- hydroxylated alpha-phase Al2O3 (0001) with 15.3 × 10¹⁴ bridging OH groups per cm², Si atom (in a molecule with no bond to the surface; bonded to 3 O and C) of intact adsorbed SiPh(OMe)3, coverage 0.73 per nm²: PBEsol ΔSCF on r2SCAN+rVV10 geometries (remark: not checked against measurements) shift of the Si 2p3/2 binding energy relative to Si bonded to 3 O and C in gaseous SiPh(OMe)3 -0.20 eV
- GaSe (space group P63/mmc), (0001) surface, β-GaS-type structure, 16.1 Å slab, relaxed in the 1×1 cell, cut between atomic planes 3.31 Å apart, with Se outermost on both sides: r2SCAN+rVV10 (remark: may be a surface state) ionisation potential (vacuum level minus highest occupied level) 5.73 eV